Calculations on TlSrTaS4 (space group P21/m) with r2SCAN+rVV10 shifted to the HSE06 gap yield a n∞ of 2.33, a high-frequency dielectric constant of 5.45, a refractive index at 589 nm of 2.47, a double refraction at long wavelengths of 0.022, an optical birefringence at 589 nm of 0.015 and a reciprocal dispersive power of 13. As measured, Ta2O5 (phase not stated) has a refractive index of 2.28 (at 400 nm) and an electronic permittivity of 4.8. Calculations on Ta2O5 (space group P2/m) with r2SCAN shifted to the HSE06 gap yield a n∞ of 2.16, a high-frequency dielectric constant of 4.67, a refractive index at 589 nm of 2.22, a double refraction at long wavelengths of 0.249, an optical birefringence at 589 nm of 0.281 and a reciprocal dispersive power of 27. With r2SCAN shifted to the HSE06 gap, we obtain for AgAlH6K2 (space group I4/mmm) a n∞ of 2.09, a high-frequency dielectric constant of 4.38, a refractive index at 589 nm of 2.35, a double refraction at long wavelengths of 0.006, an optical birefringence at 589 nm of 0.022 and a photon energy at which the direct absorption coefficient reaches 1 μm⁻¹ of 2.23 eV. Calculations on K4NpO5 (space group P-1) with r2SCAN shifted to the HSE06 gap yield a n∞ of 1.77, a high-frequency dielectric constant of 3.13, a refractive index at 589 nm of 1.80, a double refraction at long wavelengths of 0.058, an optical birefringence at 589 nm of 0.058 and a reciprocal dispersive power of 32. Calculations on CsCuO8S2 (space group C2/m) with r2SCAN shifted to the HSE06 gap yield a n∞ of 2.01, a high-frequency dielectric constant of 4.05, a refractive index at 589 nm of 3.02, a double refraction at long wavelengths of 0.204, an optical birefringence at 589 nm of 1.218 and a photon energy at which the direct absorption coefficient reaches 1 μm⁻¹ of 2.00 eV. When Al2FeO4 (hercynite, Fd-3m) is measured, the refractive index is 1.835 (at 589 nm). With r2SCAN+U shifted to the HSE06 gap, we obtain for Al2FeO4 (space group Imma) a n∞ of 1.82, a high-frequency dielectric constant of 3.32, a refractive index at 589 nm of 1.85, a double refraction at long wavelengths of 0.012, an optical birefringence at 589 nm of 0.013 and a reciprocal dispersive power of 45. With r2SCAN+rVV10 shifted to the HSE06 gap, we obtain for AgPbS4U (space group Imma) a n∞ of 3.11, a high-frequency dielectric constant of 9.68, a refractive index at 589 nm of 3.62, a double refraction at long wavelengths of 0.289, an optical birefringence at 589 nm of 0.516 and a photon energy at which the direct absorption coefficient reaches 1 μm⁻¹ of 1.27 eV. With r2SCAN+U+rVV10 shifted to the HSE06 gap, we obtain for Cl4CsInMn (space group P2_1/m) a n∞ of 1.86, a high-frequency dielectric constant of 3.47, a refractive index at 589 nm of 1.93, a double refraction at long wavelengths of 0.047, an optical birefringence at 589 nm of 0.069 and a reciprocal dispersive power of 17. Calculations on AgCa2NpO6 (space group C2/m) with r2SCAN shifted to the HSE06 gap yield a n∞ of 2.35, a high-frequency dielectric constant of 5.54, a refractive index at 589 nm of 2.21, a double refraction at long wavelengths of 0.491, an optical birefringence at 589 nm of 0.695 and a photon energy at which the direct absorption coefficient reaches 1 μm⁻¹ of 1.88 eV. With r2SCAN+U shifted to the HSE06 gap, we obtain for Mg14MnVO16 (space group P4/mmm) a n∞ of 1.76, a high-frequency dielectric constant of 3.08, a refractive index at 589 nm of 1.78, a double refraction at long wavelengths of 0.014, an optical birefringence at 589 nm of 0.017 and a reciprocal dispersive power of 52. With r2SCAN+U+rVV10 shifted to the HSE06 gap, we obtain for CaCl6In2Mn (space group R-3) a n∞ of 1.95, a high-frequency dielectric constant of 3.82, a refractive index at 589 nm of 2.02, a double refraction at long wavelengths of 0.013, an optical birefringence at 589 nm of 0.010 and a reciprocal dispersive power of 21. Calculations on AgAlCl6Cs2 (space group P-3m1) with r2SCAN+rVV10 shifted to the HSE06 gap yield a n∞ of 1.73, a high-frequency dielectric constant of 3.01, a refractive index at 589 nm of 1.76, a double refraction at long wavelengths of 0.029, an optical birefringence at 589 nm of 0.032 and a reciprocal dispersive power of 47. With r2SCAN shifted to the HSE06 gap, we obtain for Sr2GaCmO5 (space group Fmmm) a n∞ of 1.96, a high-frequency dielectric constant of 3.85, a refractive index at 589 nm of 2.00, a double refraction at long wavelengths of 0.012, an optical birefringence at 589 nm of 0.014 and a reciprocal dispersive power of 38. With r2SCAN shifted to the HSE06 gap+SOC, we obtain for HTaTe2 (space group R3m) a n∞ of 3.48, a high-frequency dielectric constant of 12.1, a refractive index at 589 nm of 4.28, a double refraction at long wavelengths of 0.335, an optical birefringence at 589 nm of 0.703 and a photon energy at which the direct absorption coefficient reaches 1 μm⁻¹ of 2.10 eV. With r2SCAN+U shifted to the HSE06 gap, we obtain for Cu2Mn3NiO24P6 (space group P1) a n∞ of 2.02, a high-frequency dielectric constant of 4.09, a refractive index at 589 nm of 2.25, a double refraction at long wavelengths of 0.070, an optical birefringence at 589 nm of 0.148 and a photon energy at which the direct absorption coefficient reaches 1 μm⁻¹ of 2.11 eV. Calculations on NSc3Te3 (space group P2_1/c) with r2SCAN shifted to the HSE06 gap yield a n∞ of 3.24, a high-frequency dielectric constant of 10.5, a refractive index at 589 nm of 3.91, a double refraction at long wavelengths of 0.251, an optical birefringence at 589 nm of 0.410 and a photon energy at which the direct absorption coefficient reaches 1 μm⁻¹ of 1.55 eV. With r2SCAN shifted to the HSE06 gap, we obtain for K2O6PtRh2 (space group C2/m) a n∞ of 2.25, a high-frequency dielectric constant of 5.06, a refractive index at 589 nm of 2.36, a double refraction at long wavelengths of 0.386, an optical birefringence at 589 nm of 0.463 and a reciprocal dispersive power of 15. With r2SCAN shifted to the HSE06 gap, we obtain for AlCrFeHf (space group F-43m) a n∞ of 4.36, a high-frequency dielectric constant of 19.0, a refractive index at 589 nm of 6.30, a photon energy at which the direct absorption coefficient reaches 1 μm⁻¹ of 1.70 eV, a theoretical absorption edge offset above Eg of 0.47 eV and a photon energy at which the direct absorption coefficient reaches 10 μm⁻¹ of 2.07 eV. Calculations on Rb2Ag2SnCl6 (space group C2/m) with r2SCAN+rVV10 shifted to the HSE06 gap yield a n∞ of 1.89, a high-frequency dielectric constant of 3.59, a refractive index at 589 nm of 1.97, a double refraction at long wavelengths of 0.094, an optical birefringence at 589 nm of 0.118 and a reciprocal dispersive power of 13. With r2SCAN+rVV10 shifted to the HSE06 gap, we obtain for C12H13CdCl2N5 (space group P-1) a n∞ of 1.78, a high-frequency dielectric constant of 3.15, a refractive index at 589 nm of 1.82, a double refraction at long wavelengths of 0.230, an optical birefringence at 589 nm of 0.264 and a reciprocal dispersive power of 25. Calculations on K2Te4O9 (space group P21/c) with r2SCAN shifted to the HSE06 gap yield a n∞ of 1.96, a high-frequency dielectric constant of 3.85, a refractive index at 589 nm of 2.02, a double refraction at long wavelengths of 0.166, an optical birefringence at 589 nm of 0.191 and a reciprocal dispersive power of 24. Calculations on AcO6Se2Tl (space group R-3) with r2SCAN shifted to the HSE06 gap yield a n∞ of 1.88, a high-frequency dielectric constant of 3.52, a refractive index at 589 nm of 1.92, a double refraction at long wavelengths of 0.146, an optical birefringence at 589 nm of 0.158 and a reciprocal dispersive power of 31. Calculations on CuCo4GaSe8 (space group F-43m) with r2SCAN shifted to the HSE06 gap yield a n∞ of 3.73, a high-frequency dielectric constant of 13.9, a refractive index at 589 nm of 4.92, a photon energy at which the direct absorption coefficient reaches 1 μm⁻¹ of 1.56 eV, a theoretical absorption edge offset above Eg of 0.61 eV and a photon energy at which the direct absorption coefficient reaches 10 μm⁻¹ of 1.74 eV. Calculations on C9H11N3O4 (space group P21) with r2SCAN+rVV10 shifted to the HSE06 gap yield a n∞ of 1.77, a high-frequency dielectric constant of 3.12, a refractive index at 589 nm of 1.82, a double refraction at long wavelengths of 0.438, an optical birefringence at 589 nm of 0.506 and a reciprocal dispersive power of 18.